Computed values

NaAuTe4 [P2/c, #13] by PET-MAD-S 1.6 (machine-learned potential) (remark: doubtful: it relaxed to a cell whose proportions differ from the given one's by over 8%) -> heat of formation -0.31 eV atom⁻¹
SnMoSTe3 [P3m1] by rev-vdW-DF2 -> heat of formation -0.17 eV atom⁻¹
NaHP2O6 [R32] by PBEsol -> heat of formation -1.40 eV atom⁻¹
GaZnHgSb2 [P2/m, #10] by PBEsol (remark: doubtful: it includes the strain energy of another functional's geometry) -> heat of formation 0.22 eV atom⁻¹
ZrHfSr2O6 [Fm-3m, #225] by SevenNet-0 (machine-learned potential) -> heat of formation -3.31 eV atom⁻¹
Zr2SrBaO6 [Pmm2, #25] by MACE-MPA-0 (machine-learned potential) -> heat of formation -3.37 eV atom⁻¹
Pb6SnSeTe6 [R3m, #160] by PET-OMAD-S (machine-learned potential) -> heat of formation -0.38 eV atom⁻¹
PbHg5SeTe5 [P3m1] by PBE -> heat of formation -0.16 eV atom⁻¹